Computed values

TaHfTiGe<sub>6</sub> (P2) was studied in HSE, where its V/N equals 16 A^3/atom.

Within PET-MAD-S 1.6 (machine-learned potential), Pd<sub>2</sub>Ti<sub>3</sub> (I4/mmm) is found to have a V/N of 16 A^3/atom.